At the DFT (r2SCAN) level, a hexagonal intermetallic Ta2MnFe3(10-13) slab (space group P63/mmc, hexagonal) shows an E_surf of 2.81 J/m^2.